Computed values

According to HSE06@PBE, ordered W<sub>0.25</sub>Mo<sub>0.75</sub>S<sub>2</sub> (space group No. 25) (+2.4% isotropic strain within the (001) plane) has a calculated lowest direct bandgap of 2.031 eV. At the PET-MAD-S 1.6 (machine-learned potential) level, YW6P4Cl4 (space group P-1) shows a volume of 19 A^3/atom. According to DFT-PBEsol, LiLaV<sub>2</sub>O<sub>7</sub> (space group No. 119) (+1% uniaxial strain parallel to [110]) has a calculated lowest direct bandgap of 0.462 eV. At the PBE+D3(BJ) level, VWN<sub>2</sub>Se<sub>2</sub> (space group No. 123) (-3% isotropic strain within the (001) plane) shows a volume of 13 A^3/atom.